DFT results

Calculations on ordered ZnS₀.₅Se₀.₅ (space group #156) (+1.2% biaxial strain parallel to (0001)) with PBEsol yield a theoretical band-gap energy of 1.39 eV.
With PBEsol, we obtain for rock-salt HfC (space group #225) (under uniaxial strain of +0.5% in the [001] direction) a volume per atom of 12.3 Å³/atom.
With PBEsol, we obtain for RbYOS (space group #25) a volume per atom of 27.6 Å³/atom.
Calculations on TiSiO₄ (space group #65) with PBEsol+U yield a reciprocal of the direction-averaged inverse hole effective mass of 1.680 m_0.